Calculated properties

orthorhombic YSc$_2$In$_2$N$_5$ [Imm2], (010) surface, t$_{film}$ = 4.6 Å by DFT-PBE (remark: doubtful: it includes the strain energy of another functional's geometry) => surface energy σ 0.88 J m⁻²
rhombohedral ordered Al$_{0.75}$In$_{0.25}$As$_{0.25}$Sb$_{0.75}$ [R3m], (11$\bar{2}$0) surface, t$_{film}$ = 4.3 Å by DFT-r2SCAN => surface energy σ 0.78 J m⁻²
PdNiSi2 [P21/m], (001) surface, 5.8 Å film by DFT-PBE (remark: doubtful: it includes the strain energy of another functional's geometry) => surface energy σ 1.66 J m⁻²
rhombohedral ordered InP$_{0.5}$As$_{0.5}$ [R3m], (11$\bar{2}$0) surface, t$_{film}$ = 4.3 Å by DFT-PBE => surface energy σ 0.40 J m⁻²
zinc-blende InN, (110) surface, t$_{film}$ = 7.1 Å by MACE-MPA-0 (machine-learned potential) => surface energy σ 1.27 J m⁻²
rhombohedral CaGa$_2$As$_2$ [R$\bar{3}$m], (11$\bar{2}$0) surface, t$_{film}$ = 8.1 Å by rev-vdW-DF2 (remark: doubtful: it includes the strain energy of another functional's geometry) => surface energy σ 0.84 J m⁻²
monoclinic GaAl$_2$ [C2/c], (001) surface, t$_{film}$ = 11.5 Å by PBE+D4 (remark: doubtful: it includes the strain energy of another functional's geometry) => surface energy σ 1.09 J m⁻²
delta-WN [P-6m2], (11-20) surface, 4.3 Å film by PET-MAD-S 1.6 (machine-learned potential) => surface energy σ 2.25 J m⁻²
cubic Au$_3$Cd [Pm$\bar{3}$m], (111) surface, t$_{film}$ = 9.7 Å by MS2 (remark: doubtful: it includes the strain energy of another functional's geometry) => surface energy σ 1.01 J m⁻²
orthorhombic FeCo$_3$ [Pmmm], (110) surface, t$_{film}$ = 6.0 Å by DFT-PBEsol => surface energy σ 2.50 J m⁻²
trigonal SbPbAsO$_6$ [P312], (11$\bar{2}$0) surface, t$_{film}$ = 5.2 Å by DFT-r2SCAN => surface energy σ 0.73 J m⁻²
trigonal AuCuSn$_2$ [P$\bar{3}$m1], (11$\bar{2}$0) surface, t$_{film}$ = 6.3 Å by PBEsol+D3 (remark: doubtful: it includes the strain energy of another functional's geometry) => surface energy σ 1.36 J m⁻²